Simulation summary

r²SCAN+rVV10 predicts that a shorted capacitor of tetragonal (P4mm) BaTiO3 (001) between SrO-ended SrRuO3(001) electrodes (17 cation planes thick, ending in TiO2, at -0.6% biaxial strain, cubic perovskite SrRuO3 strained to fit the film, abrupt single-domain model, planes counted from the interface that the polarization points away from) (remark: not checked against measurements) has a mean net Bader charge on the cations of cation layer 1 of 2.30 e, a mean net Bader charge on the cations of cation layer 2 of 1.56 e, a mean net Bader charge on the cations of cation layer 3 of 2.30 e, a mean net Bader charge on the cations of cation layer 4 of 1.56 e, a mean net Bader charge on the cations of cation layer 5 of 2.30 e and a mean net Bader charge on the cations of cation layer 6 of 1.56 e.

rev-vdW-DF2 predicts that the PF$_3$ adsorbate on Rh(111) (remark: this method missed its lab check) has a ΔE$_{ads}$ (negative for stable adsorption) of -1.81 eV and an E$_f$ [HF(g)/PH$_3$(g)/H$_2$(g) reference] of -3.21 eV.

PBEsol (partly with r²SCAN force constants) + T-matrix and Boltzmann transport gives the Hf$_{\mathrm{B}}$ defect in cubic boron monoarsenide (F$\bar{4}$3m, cubic) (q = +1, Hf relaxed off-site, no electron–phonon scattering, defect density 1e20 cm⁻³) (remark: the same calculation in r2SCAN missed its lab check on dopants that give free carriers; from a small supercell, whose images affect the defect strongly) a phonon thermal conductivity k$_{ph}$ at room temperature for a Casimir length of 20 nm of 14.5 W m⁻¹ K⁻¹, a phonon thermal conductivity k$_{ph}$ at room temperature for a Casimir length of 100 nm of 28.9 W m⁻¹ K⁻¹ and a phonon thermal conductivity k$_{ph}$ at room temperature for a Casimir length of 1000 nm of 42.9 W m⁻¹ K⁻¹.

RPBE-D3//r²SCAN+rVV10 gives AlMe2Cl adsorbed on hydroxylated bixbyite In2O3(111), with 3.4 bridging OH per nm² (coverage 0.56 per nm², reacted: split into AlCH3Cl (on O) and CH3 (on O), 1 Al-C bond opened) (remark: not checked against measurements; electrons probably enter the slab's conduction band, so it's sensitive to the cell and method; counts from the monomer, though the vapour can be largely dimers; other products may be lower) an energy change on reactive adsorption of the gas-phase molecule (negative if exothermic) of -2.70 eV.

B2GP-PLYP-D3(BJ)//ωB97X-D3(BJ) gives the gas-phase dissociative electron attachment e⁻ + CoCp(C2H4)2 → Co(C2H4)2⁻ + Cp (remark: not checked against measurements; the double hybrid and the other functionals disagree; spin-contaminated) a 0 K thermochemical threshold energy of 4.03 eV.

r2SCAN predicts that polar orthorhombic (Pca21) Hf$_{0.25}$Zr$_{0.75}$O$_2$ with Gd on 12.5% of the cation sites and compensating vacancies on 3.12% of the O sites (σ = 0, single SQS configuration, Zr$_{21}$Hf$_7$Gd$_4$O$_{62}$) (remark: not checked against measurements; the polar phase is strongly distorted; a more distorted form of the stress-free polar phase is lower; uncertain, as one strain is very soft) has a K$_{VRH}$ of 181 GPa and a G$_H$ of 69 GPa.

RPBE on r²SCAN+rVV10 geometries gives one Sc atom on free-standing monolayer h-BN with a single B vacancy whose 3 rim atoms are replaced by O (remark: the same calculation in r2SCAN+rVV10 missed its lab check) a binding energy at the global-minimum site with respect to the free atom, positive if bound of 0.98 eV, a transition-state energy relative to the isolated atom, for passage through the sheet of 0.97 eV, a ΔE at the most stable site, relative to an adatom on the defect-free sheet of -1.04 eV and a transition-state energy for passing through the sheet, relative to an adatom on the pristine sheet of 0.90 eV.

ωB97M-V/SMD//B3LYP-D4 with 12 explicit outer waters predicts that the ionization of the monoanion [GeCl$_4$(OH)(H$_2$O)]⁻ to the dianion [GeCl$_4$(OH)$_2$]²⁻ and H⁺ in aqueous media (remark: this method missed its lab check; the method's mean absolute error on like measurements is 1.6 log units; a species often fell apart among outer waters) has a dissociation constant (pKa, 25 °C) of 3.8 and a ΔG°_rxn(25 °C) of 21.9 kJ/mol.

LAK on r²SCAN geometries gives GaAs:S (F-43m, [S] = 1.4×10²¹ cm⁻³, 6.25% of the As sublattice) (without spin-orbit coupling, periodic arrangement of neutral dopant atoms, undoped bulk r2SCAN cell dimensions) (remark: not checked against measurements) a number of delocalised electrons contributed per dopant of 1.

HISS gives hydrogen substituting for oxygen (H_O) in amorphous InGaZnO$_4$ generated with a cooling rate of 270 K/ps (remark: a learned potential made the glass; not checked against measurements; leaves out sites that trap nothing; some of its traps are shallow in r2SCAN, and may ionise in a larger cell) a standard deviation of the (+1/-1) charge transition level over sites of 0.41 eV and a transition energy E(+1/-1), standard deviation over sites, after any downhill jump in each charge state of 0.35 eV.

ωB97X-D3(BJ) gives the reactant complex of the gas-phase oxidative addition Rh(acac) + SiH2Cl2 → Rh(SiH2Cl)(acac)Cl (triplet; acac: acetylacetonate) a d(Rh–H) of the additional bond between the reactants of 1.69 Å, a MBO of the extra Rh–H bond between the two reactants of 0.48, a Hirshfeld fragment charge (first reactant) of 0.04 e and a spin density summed over the first reactant's atoms of 1.87.

transition-state theory on optB88-vdW//r²SCAN+rVV10 predicts that the reaction Ru(dmpd)2 → C14H21Ru* + H* (by C-H scission; Ru(dmpd)2 = bis(2,4-dimethylpentadienyl)ruthenium) on amorphous WO$_3$ with 4.1 OH/nm² (model of the native oxide on W) (at a gas pressure of 10 Pa, in a 1.46 nm² simulation cell) (remark: r2SCAN+rVV10 missed its lab check on sticking probabilities; a higher saddle may lie on the way; an unconfirmed saddle; an upper limit; one patch of a glass that a learned potential made; with estimated vibrations) has a log10 of the forward rate constant from the adsorbed state (s⁻¹) at 250 °C of -5.1.

r²SCAN+rVV10 gives a free-standing HfO$_2$ slab (parent phase: cubic Fm-3m, orientation: (111), cation layers: 5) (2 H$_2$O(ads) per side per cell, cell area 44 Å²) (remark: not checked against measurements; the film left that phase as it relaxed, and what it became depends on the search; sensitive to the arrangement of H; the k-mesh can miss a band edge) an energy from the valence band maximum to the vacuum level (average of both surfaces) of 6.85 eV, an electron affinity averaged over both surfaces of 1.48 eV and a theoretical bandgap energy (counting any surface states) of 5.37 eV.

rev-vdW-DF2 predicts that a 4-layer stack of BN in Ab Bc Cb Bc stacking (stacking written from the bottom layer up, anion sites capitalized) (remark: not checked against measurements) has a theoretical bandgap energy of 4.11 eV.

ωB97M(2)//PBE0-D3(BJ) predicts that the gas-phase reaction Pt(MeCp)HMe2 → Pt(MeCp)Me + CH4 (remark: not checked against measurements; a ground state's spin is unsure) has a heat of reaction at 298 K (ΔH, negative if exothermic) of 107.2 kJ/mol.

ωB97M-V//PBE0-D3(BJ) gives gaseous GaMe2 a ground-state spin multiplicity, M = 2S + 1 of 2.